Computed values

[HISS] Y3Zn (P4/mmm, No. 123): density of electronic states g(E) within roughly 0.4 eV on either side of the Fermi level = 0.902 states/eV per atom
[HSE06] SrCa2Mg9 (R-3m, No. 166): density of electronic states g(E) within roughly 0.4 eV on either side of the Fermi level = 0.507 states/eV per atom
[PBEsol] MgIn8Bi6 (R-3, No. 148), neutral indium self-interstitial (In_i), 30-atom simulation cell: density of electronic states g(E) within roughly 0.4 eV on either side of the Fermi level = 0.446 states/eV per atom
[PBEsol] MgTiPdIn (P4mm, No. 99): density of electronic states g(E) within roughly 0.4 eV on either side of the Fermi level = 0.793 states/eV per atom
[r²SCAN] Nb7Au (P4/mmm, No. 123), titanium on the niobium site (Ti_Nb) (site 3 of 3), 1 of 28 replaced: density of electronic states g(E) within roughly 0.4 eV on either side of the Fermi level = 0.855 states/eV per atom
[r²SCAN] Zr2TiSe3Te3 (Cm, No. 8): density of electronic states g(E) within roughly 0.4 eV on either side of the Fermi level = 0.255 states/eV per atom
[r²SCAN] YRh4NiGa2 (P4/mmm), neutral Rh-on-Ni antisite, 32-atom cell: density of electronic states g(E) within roughly 0.4 eV on either side of the Fermi level = 0.524 states/eV per atom, spin polarization ratio near the Fermi energy = -32.77 %, net magnetic moment of the simulation cell (spin only) = 6.243 μ_B, largest atomic spin magnetic moment = 1.042 μ_B
[r²SCAN] YPt2B2C (I4/mmm, No. 139): density of electronic states g(E) within roughly 0.4 eV on either side of the Fermi level = 0.294 states/eV per atom
[r²SCAN+SOC] Ba4SrAu5 (P4/mmm): density of electronic states g(E) within roughly 0.4 eV on either side of the Fermi level = 0.678 states/eV per atom
[r²SCAN] Ti3Nb2Ru6Al (Pmm2, No. 25), scandium on the titanium site (Sc_Ti) (next to 8 Ru), 1 of 6 replaced (remark: doubtful: the average over energy may be far from the value at the Fermi level itself, and can even change the other way): density of electronic states g(E) within roughly 0.4 eV on either side of the Fermi level = 0.327 states/eV per atom
[r²SCAN+rVV10] Sc3SiC (Pm-3m, No. 221): density of electronic states g(E) within roughly 0.4 eV on either side of the Fermi level = 0.420 states/eV per atom
[r²SCAN] HfTi3Mn2 (P4/mmm, No. 123): density of electronic states g(E) within roughly 0.4 eV on either side of the Fermi level = 1.129 states/eV per atom